Simulation summary

AlGaAs2 (010) [Cm], thickness t = 17.9 Å
functional: HSE06@PBE
computed energy gap: 1.85 eV

Sb4SSe3Te2 [P1], neutral S-on-Se antisite (S_{Se}) (site 1 of 3), supercell of 30 atoms
functional: r²SCAN+rVV10
computed width of the largest electronic gap close to EF: 0.549 eV
computed HOMO-LUMO gap: 0.549 eV